amorphous oxide with a metal composition of In:Ga:Zn = 1:4:1, O atom (bonded to 1 In and 2 Ga; 3.85 Å from the defect) at an O vacancy (charge +2; the missing O was bonded to 2 Ga and 1 Zn; nearest metals Zn at 2.0 Å, Ga at 2.3 Å, Ga at 2.6 Å, In at 3.0 Å and Ga at 3.7 Å) by r2SCAN meta-GGA (remark: not checked against measurements; a learned potential made the glass; includes a lasting rearrangement of the glass; without the cell's charged background, about 0.2 eV higher per unit of positive charge; with the core hole its sign may differ) -> ΔEB(O 1s, initial state) with respect to the pristine-film O average -0.14 eV, initial-state chemical shift of the O 1s XPS binding energy from the same atom's defect-free value 0.26 eV